Simulation summary

## RbMgSb [P4/nmm], at 1.5 GPa
LDA results
volume: 30.3 Å³/atom